DFT results

When the (001) surface of orthorhombic BaCe2O4 (barium cerium oxide) in Pnma is calculated with DFT (r2SCAN), the E_vac − E_F is 2.72 eV.

When the (331) surface of ScB12 in Fm-3m is calculated with DFT (r2SCAN), the E_vac − E_F is 4.21 eV.

We ran DFT (r2SCAN) on the (301) surface of orthorhombic intermetallic HfWRe in Imma and found that its E_vac − E_F is 4.00 eV.

When the (210) surface of tetragonal intermetallic Lu2Au2Sn in P4/mbm is calculated with DFT (r2SCAN), the E_vac − E_F is 3.75 eV.